isolated Li⁰–Ca⁰ atom pair, lowest electronic state found, relative to the separate atoms / scalar-relativistic CCSD(T) (remark: not checked against measurements) / interaction energy (2.2 Å apart) 1.390 eV / interaction energy (2.4 Å apart) 0.758 eV / interaction energy (2.6 Å apart) 0.286 eV / interaction energy (2.8 Å apart) -0.004 eV / interaction energy (3 Å apart) -0.162 eV
isolated neutral Ir–Ir atom pair, lowest electronic state found, relative to the separate atoms / scalar-relativistic PBE0 (remark: not checked against measurements; lacks spin-orbit coupling, which matters here) / interaction energy (1.8 Å apart) 0.948 eV / interaction energy (2 Å apart) -2.619 eV / interaction energy (2.2 Å apart) -3.351 eV
isolated Cd⁰–Pt⁰ atom pair, lowest electronic state found, relative to the separate atoms / scalar-relativistic PBE0 (remark: not checked against measurements; lacks spin-orbit coupling, which matters here) / interaction energy (1.1 Å apart) 189.1 eV / interaction energy (1.2 Å apart) 122.6 eV / interaction energy (1.3 Å apart) 79.53 eV / interaction energy (1.4 Å apart) 51.49 eV / interaction energy (1.5 Å apart) 33.05 eV / interaction energy (1.6 Å apart) 20.80 eV
isolated Br⁰–Zr⁰ atom pair, lowest electronic state found, relative to the separate atoms / scalar-relativistic MP2 (remark: not checked against measurements; less sure, as one determinant describes the pair poorly) / interaction energy (2 Å apart) -1.731 eV / interaction energy (2.2 Å apart) -3.618 eV
isolated Os⁰–Pb⁰ atom pair, lowest electronic state found, relative to the separate atoms / scalar-relativistic MP2 (remark: not checked against measurements; lacks spin-orbit coupling, which matters here; less sure, as one determinant describes the pair poorly) / interaction energy (2.4 Å apart) -2.811 eV
isolated Co⁰–Kr⁰ atom pair, lowest electronic state found, relative to the separate atoms / scalar-relativistic MP2 (remark: not checked against measurements; far from CCSD(T), as second order isn't enough) / interaction energy (1.4 Å apart) 16.54 eV / interaction energy (1.6 Å apart) 6.135 eV
isolated neutral Y–Y atom pair, lowest electronic state found, relative to the separate atoms / scalar-relativistic ωB97M-V (remark: not checked against measurements) / interaction energy (0.3 Å apart) 9494.3 eV / interaction energy (0.35 Å apart) 6335.0 eV / interaction energy (0.4 Å apart) 4449.8 eV / interaction energy (0.45 Å apart) 3249.5 eV / interaction energy (0.5 Å apart) 2324.9 eV / interaction energy (0.6 Å apart) 1266.3 eV
an isolated pair of neutral F and Ge atoms, lowest electronic state found, relative to the separate atoms / scalar-relativistic Hartree-Fock (remark: not checked against measurements) / interaction energy (0.45 Å apart) 786.6 eV / interaction energy (0.5 Å apart) 574.8 eV / interaction energy (0.6 Å apart) 326.7 eV / interaction energy (0.7 Å apart) 198.2 eV / interaction energy (0.8 Å apart) 120.9 eV / interaction energy (0.9 Å apart) 69.85 eV